Ag2Ti4O9 (P-3c1), (11-20) surface by r²SCAN => surface formation energy 1.03 J/m2
hexagonal Mo2SiAs (20-23) surface (P-6m2) by PBEsol => surface formation energy 2.35 J/m2
Se5S (C2/c), (10-1) surface by r2SCAN+rVV10 => surface formation energy 0.21 J/m2
tetragonal MnSiB (211) surface (I4mm), non-spin-polarized by r²SCAN (remark: may be polar) => surface formation energy 2.36 J/m2
trigonal LaMg2Bi2 (01-13) surface (P-3m1) by r2SCAN+rVV10 => surface formation energy 0.56 J/m2
LaCu2Ga8 (I4/mmm), (114) surface by r²SCAN => surface formation energy 0.92 J/m2
tetragonal Co5Ge2B (100) surface (I4/mcm) by r²SCAN => surface formation energy 1.53 J/m2
Mg2GaSbTe2 (P3m1), (10-10) surface by r2SCAN+rVV10 => surface formation energy 0.62 J/m2
tetragonal SrRh2Sb2 (100) surface (P4/nmm) by r²SCAN => surface formation energy 0.75 J/m2
hexagonal Hf5Ir3B (10-12) surface (P6_3/mcm) by PBEsol => surface formation energy 2.03 J/m2
trigonal VMo2 (21-30) surface (P-3m1) by r²SCAN => surface formation energy 3.22 J/m2
Pb5SeS4 (I4/m), (100) surface by r²SCAN => surface formation energy 0.27 J/m2
rhombohedral SrCaCuSi (0001) surface (R3m) by r2SCAN+rVV10 => surface formation energy 0.43 J/m2
monoclinic PbHgS (10-1) surface (P2_1/m) by r2SCAN+rVV10 => surface formation energy 0.21 J/m2
tetragonal BaPt2S3 (101) surface (P4_12_12) by r²SCAN (remark: may be polar) => surface formation energy 0.84 J/m2
monoclinic Pb8Ti8O23 (10-2) surface (Pm) by r2SCAN+U (remark: may be polar) => surface formation energy 0.90 J/m2
Rb2PtF6 (P-3m1), (0001) surface by r²SCAN => surface formation energy 0.15 J/m2
tetragonal Ta2ZnAl5 (112) surface (P4/mmm) by r²SCAN => surface formation energy 1.94 J/m2
rhombohedral ordered Sn0.125Ge0.875Te (01-15) surface (R3m) by r2SCAN+rVV10 => surface formation energy 0.37 J/m2
tetragonal ScHf2ZrN4 (111) surface (P4/mmm) by r²SCAN => surface formation energy 2.02 J/m2
cubic TaRhGe (331) surface (F-43m) by r2SCAN+rVV10 (remark: may be polar) => surface formation energy 2.60 J/m2
tetragonal NiCuAl4 (101) surface (P4/mmm), non-spin-polarized by r²SCAN => surface formation energy 1.50 J/m2
A15 Mo3Ge (Pm-3n), (210) surface by PBEsol => surface formation energy 2.81 J/m2
tetragonal Li5Cd4SnSb3 (110) surface (P-42m) by r²SCAN => surface formation energy 0.45 J/m2